We ran r2SCAN on Heusler Ni2TaGa and found that its electrons per atom (filled shells, Ga 4p) is 2.7 and its band centre from the Fermi level (filled shells, Ga 4p) is -4.04 eV.
We ran r²SCAN+U+rVV10 on orthorhombic Cs2MoBr5Cl [Fmm2, #42] and found that its electrons per atom (filled shells, Cs 5p) is 6.0, its band centre from the valence band top (filled shells, Cs 5p) is -6.48 eV, its electrons per atom (filled shells, Mo 4d) is 4.5, its band centre from the valence band top (filled shells, Mo 4d) is -2.95 eV, its electrons per atom (filled shells, Br 4p) is 5.4 and its band centre from the valence band top (filled shells, Br 4p) is -1.41 eV.
We ran r²SCAN+rVV10 on monoclinic CsEuPSe4 [P2_1/m, #11] and found that its electrons per atom (filled shells, Se 4p) is 4.6 and its band centre from the valence band top (filled shells, Se 4p) is -3.63 eV.
When tetragonal Sr2MnIr3Ge4 [P-4m2, #115] is calculated with r2SCAN, the electrons per atom (filled shells, Ge 4p) is 3.0 and the band centre from the Fermi level (filled shells, Ge 4p) is -3.53 eV.